Simulation summary

Formula  Case  Functional  Remark  Bond dissociation energy at 0 K [eV]
gas-phase dissociation ZnMe(iPr) → ZnMe + iPr  -  PBE0-D3(BJ)//ωB97X-D3(BJ)  not checked against measurements  2.50
gas-phase GaCl$_2$ fragmenting into GaCl and atomic chlorine  -  PBE0-D3(BJ)//ωB97X-D3(BJ)  not checked against measurements  2.11
AsH(CF$_3$) → AsH + CF$_3$ (gas phase)  -  r²SCAN-D4//ωB97X-D3(BJ)  not checked against measurements  2.40
gas-phase dissociation SiH3(hfac) → SiH3 + hfac  hfac: hexafluoroacetylacetonato  B2GP-PLYP-D3(BJ)//ωB97X-D3(BJ)  not checked against measurements  4.28